Computed values

AuAlSe2 (R-3m, no. 166)
functional: TASK
computed smallest direct gap: 2.791 eV

cubic ThO2, pressure: 12 GPa
functional: DFT-PBEsol
computed smallest direct gap: 4.547 eV
expt.: ThO2 (Fm-3m) at ambient pressure: band gap 5.5 eV (approximate)